DFT results

[HISS] BBeGa (space group F4̄3m, #216) (remark: doubtful): calculated electronic band gap = 0.29 eV
[HSE12s] AuGa₆La (space group P4/mmm, #123), pressurized to 10 GPa: calculated electronic band gap = 0.00 eV
[DD-r2SCANH+SOC] BaMgAsBr (space group P4/nmm): calculated electronic band gap = 2.34 eV
[HSE06 hybrid DFT] AgCs₂F₆Ga (space group P3̄m1, #164): calculated electronic band gap = 5.15 eV
[HSE06 hybrid DFT] PbCd3Te4 (space group Cm): calculated electronic band gap = 1.36 eV
[DFT (PBEsol)] Ca2SeTe (space group R-3m): calculated electronic band gap = 1.36 eV
[DFT (PBEsol)] AlCu (space group Pmmm, #47), fixed PtAl cell: calculated electronic band gap = 0.00 eV [experimental value: unstrained AlCu (C2/m): band gap 0 eV (metallic, no gap)]
[DFT (PBEsol)] YSc3Cu4 (space group P4/mmm), on the lattice of YSc3Pd4: calculated electronic band gap = 0.00 eV
[HSE06 hybrid DFT] AgCuGa₂Se₄ (space group I4̄2m, #121), fixed AgCuAl₂Se₄ cell: calculated electronic band gap = 0.90 eV
[HSE06+D3(BJ)] Cu₂NS₈Sb (space group C2, #5): calculated electronic band gap = 1.47 eV
[HSE06 hybrid DFT] MoRu₆Ti (space group P4/mmm, #123): calculated electronic band gap = 0.00 eV
[HSE06 hybrid DFT] AuInGa2 (space group P4/mmm): calculated electronic band gap = 0.00 eV